Simulation summary

We ran r²SCAN+rVV10 on H2Ca2O3 in P-3m1 and found that its onset energy of strong light absorption (abs. coeff. 10/μm) is 5.601 eV, its reflectivity at 589 nm is 7.167 %, its refractive index at 589 nm is 1.731, its extinction coefficient at 589 nm is 0.000, its refractive index at 193 nm is 1.902 and its extinction coefficient at 193 nm is 0.444.
We ran DFT-HSE06 on CaZnCdSeO6 in R3 (on the lattice of CaZnCdTeO6) (remark: doubtful: a control may not isolate what it is meant to, or may not be quite as described) and found that its onset energy of strong light absorption (abs. coeff. 10/μm) is 4.505 eV.
We ran DFT-r2SCAN on Cs2PdHgBr6 in I4/mmm and found that its onset energy of strong light absorption (abs. coeff. 10/μm) is 1.453 eV, its refractive index at 589 nm is 2.362, its refractive index at 193 nm is 1.978 and its extinction coefficient at 193 nm is 0.616.
When Bi2SiN2O2 in P-3m1 (at the lattice parameters of Bi2CN2O2) is calculated with evGW0@r²SCAN, the onset energy of strong light absorption (abs. coeff. 10/μm) is 2.026 eV, the reflectivity at 589 nm is 28.61 %, the refractive index at 589 nm is 3.197, the extinction coefficient at 589 nm is 0.547, the refractive index at 193 nm is 2.561 and the extinction coefficient at 193 nm is 1.577.